Calculated properties

HSE06 gives Sc2Zr2Cu (I4/mmm) (on the lattice of Sc2Zr2Ag) a calculated band gap of 0.00 eV.

r2SCAN gives CdSc₂ZrO (#123) (at the lattice parameters of MgSc₂ZrO) a mean distance to the nearest neighbour of 2.414 Å and a mean distance from the Cd site to its 12 nearest neighbours of 3.166 Å.

HSE06 gives Fr2AsOCl4F (I4mm) (-0.8% uniaxial strain along [001]) a calculated band gap of 3.56 eV.

PBEsol predicts that BeZnSeTe (#156) has a bulk modulus of 63 GPa.